DFT results

Formula & Symmetry & System & Theory & Remark & Result \\
\hline
Zn6CdMgS8 & P-42m, no. 111 & Zn_S× (next to 1 Mg and 3 Zn), 32-atom supercell, referenced to the pure elements & SCAN+rVV10 & doubtful: it includes the strain energy of another functional's geometry & defect formation energy 5.31 eV \\
Sn2Ru2Mg & P4/mbm, no. 127 & (100) facet, 7.4 Å slab & HSE06 & - & DOS within ~0.2 eV of E_F 0.668 states/eV per atom \\
Ag4Cu5 & I4/mmm, no. 139 & - & MACE-MPA-0 (machine-learned potential) & - & elastic stiffness c44 54.25 GPa; ω_max(Γ) of the simulation cell 188.2 cm-1; Poisson's ratio (Hill) 0.350; longitudinal sound speed in the polycrystalline material 4.002 km s⁻¹; polycrystalline transverse sound velocity 1.924 km s⁻¹; Θ_D (elastic) 262.6 K \\
Sn4CuCo2 & R-3m, no. 166 & (10-11) facet, 3.5 Å slab & r2SCAN & - & surface energy 0.93 J/m2 \\
geikielite (TiMgO3) & - & Cu_Ti, substituted fraction x = 1/14 & PBEsol & - & substitution energy 9.86 eV \\
Cu2Ti & P6/mmm, no. 191 & - & PET-OMat-S (machine-learned potential) & - & elastic stiffness c44 37.56 GPa; Poisson's ratio (Hill) 0.306; longitudinal sound speed in the polycrystalline material 5.450 km s⁻¹; polycrystalline transverse sound velocity 2.884 km s⁻¹; Θ_D (elastic) 405.9 K \\
PtCo3Fe3Mn & P4mm, no. 99 & Cu_Mn, substituted fraction x = 1/4 & PET-OMat-S (machine-learned potential) & not the ground state & substitution energy 0.18 eV \\
YbCr2Si2 & I4/mmm & (100) surface, 7.4 Å film & SevenNet-l3i5 (machine-learned potential) & - & surface energy 1.68 J/m2 \\